r2SCAN+rVV10 predicts that V(SH)S in P21/m has a m_e*[100] of 1.8 m_e, an electron mass parallel to the b-axis of 7.2 m_e and an effective mass of electrons along the ab-plane normal of 38 m_e.
r2SCAN predicts that Sc4C2ON in I-4m2, tetragonal has a number of electrons in occupied 2p states per N atom of 4.2 and a normalized first moment of the occupied N 2p projected density of states about E_F of -2.53 eV.
r2SCAN predicts that RbSc3F10 in Pmma, orthorhombic has a C44 of 27.5 GPa, a C55 of 20.8 GPa and a C66 of 17.9 GPa.
HSE06 predicts that Ca4Si3O9(OH)2 in Ama2, orthorhombic has a computed direct band gap of 6.60 eV and a computed SOC-corrected band gap of 6.60 eV.
r2SCAN predicts that Sc4AuC2S in P-6m2 has a number of electrons in occupied 3d states per Sc atom of 1.7, a normalized first moment of the occupied Sc 3d projected density of states about E_F of -2.86 eV, a number of electrons in occupied 5d states per Au atom of 9.7, a normalized first moment of the occupied Au 5d projected density of states about E_F of -4.98 eV, a number of electrons in occupied 2p states per C atom of 3.5 and a normalized first moment of the occupied C 2p projected density of states about E_F of -2.14 eV.
r2SCAN+rVV10 predicts that Cs2PdI3Br in Amm2, orthorhombic has a magnitude of e²qQ/h at the Br site of 248 MHz and a highest NQR transition frequency for Br of 125 MHz.
r2SCAN gives Y3Mg3CuGe2 in P-62m, hexagonal an electronic DOS at the Fermi energy of 0.20 per eV per atom.
r2SCAN predicts that LaY2Al in Immm, orthorhombic has an unscreened Drude plasma frequency ħω_p of 3.20 eV, a smallest eigenvalue of the unscreened plasma frequency tensor of 2.88 eV, a lowest plasmon frequency of 11.67 eV, a −ε_1/ε_2 at 633 nm of 0.11, a solar absorptance at zero transmittance of 41 % and a visible transmittance T_vis at a film thickness of 10 nm of 23 %.
r2SCAN predicts that AgSeS in P2/m has a shortest S–S distance of 2.01 Å, a shortest Se–Se distance of 2.30 Å and a d_NN(Ag–Se) of 2.66 Å.
r2SCAN gives Ta3AlB4 in Pmmm a shear elastic modulus of 124 GPa, a tensile modulus of 321 GPa, a Poisson's ratio (μ) of 0.29, a density ρ of 11.7 g/cc, a bulk modulus B of 256 GPa and a Ranganathan–Ostoja-Starzewski anisotropy index of 0.70.
r2SCAN gives the 119Sn Mössbauer spectrum of langasite-type La3Ga5SnO14 a δ(Sn) relative to CaSnO3 or SnO2 of 0.11 mm/s, a quadrupole splitting ΔE_Q of Sn of 0.38 mm/s, an electric field gradient V_zz at Sn of -4.55 ×10²¹ V/m² and a η of the EFG at Sn of 0.00.
r2SCAN gives YbNi4P2 in P42/mnm, tetragonal a D(E_F) with spin-orbit interaction of 1.04 per eV per atom.
r2SCAN+U predicts that Tl2HgPu3O12 in P-1, triclinic has an electric field gradient V_zz at Tl of 12.5 ×10²¹ V/m² and a η of the EFG at Tl of 0.73.
r2SCAN+rVV10 shifted to the HSE06 gap predicts that AuAsSe in Pca21 has a n(0) of 3.99, an electronic dielectric constant of 15.9, a n at 589 nm of 5.12, an optical anisotropy Δn in the long-wavelength limit of 1.071, a 589 nm birefringence of 2.611 and a direct optical absorption onset E_onset at 1 μm⁻¹ of 1.06 eV.
r2SCAN gives NbVSn in I4mm, tetragonal an unscreened Drude plasma frequency ħω_p of 3.24 eV, a lowest plasmon frequency of 18.12 eV, a solar absorptance at zero transmittance of 44 %, a visible transmittance T_vis at a film thickness of 10 nm of 17 %, a hyperbolic spectral bandwidth Δ(ħω) of 0.00 eV and an average interband dielectric loss factor ε″ over the 800–2500 nm band of 33.
r2SCAN+U gives PbVO3 in P4mm an n-type DOS effective mass of 13 m_e, a CB effective density of states at room temperature of 1.1e+21 cm⁻³, an E(next same-spin CB) − E(lowest CB) of 0.00 eV, a hole effective mass of 6.9 m_e, a density-of-states mass m_d* for holes of 15 m_e and a valence band effective density of states N_v at room temperature of 1.4e+21 cm⁻³.
r2SCAN+rVV10 gives K3NpSe4 in P2/c, monoclinic a size of the spin moment per neptunium atom with spin-orbit interaction included of 2.44 μB and a size of the spin moment per selenium atom with spin-orbit interaction included of 0.13 μB.
r2SCAN predicts that ScAg3Zn4 in P4/mmm, tetragonal has a spectral reflectance R(λ) at 450 nm of 52 %, a spectral reflectance R(λ) at 550 nm of 51 %, a spectral reflectance R(λ) at 633 nm of 55 % and a spectral reflectance R(λ) at 650 nm of 56 %.
r2SCAN gives La2MgIr3Sn4 in P-4m2, tetragonal a L* (CIELAB colour) of 72, an a* coordinate in CIELAB color space of -1, a CIE 1976 b* coordinate of 5 and a CIELAB chroma of 5.
r2SCAN gives Ba8Sr2Ca in C2/m, monoclinic (remark: metallic, and in good metals electrons carry most of the heat) a B/G of 1.45, a longitudinal sound velocity v_L of 2.37 km s⁻¹, a S-wave velocity V_S of 1.42 km s⁻¹, a v_m of 1.57 km s⁻¹, a Debye temperature of 118 K and a glass limit of κ_lat of 0.19 W/mK.
r2SCAN predicts that ZrCu2 in Cmcm, orthorhombic has a L* (CIELAB colour) of 79, an a* coordinate in CIELAB color space of 0.00, a CIE 1976 b* coordinate of 5 and a CIELAB chroma of 5.
r2SCAN gives Sc5Si3 in P63/mcm a number of electrons in occupied 3d states per Sc atom of 1.8, a normalized first moment of the occupied Sc 3d projected density of states about E_F of -1.66 eV, a number of electrons in occupied 3p states per Si atom of 3.4 and a normalized first moment of the occupied Si 3p projected density of states about E_F of -2.38 eV.
r2SCAN+rVV10 gives Ca3Ag2Zn2Sb4 in P-3m1, trigonal a real part of the dielectric constant at a wavelength of 633 nm of 24 and an ε″(633 nm) of 6.1.
r2SCAN predicts that LiTlRu2O8 in R-3, rhombohedral has a D(E_F) with spin-orbit interaction of 0.41 per eV per atom.